First-principles data

Cp adsorbed on Mo(321) / r2SCAN+rVV10//rev-vdW-DF2 (remark: the same calculation in rev-vdW-DF2 missed its lab check) / energy of formation from CH4(g) and H2(g): 3.54 eV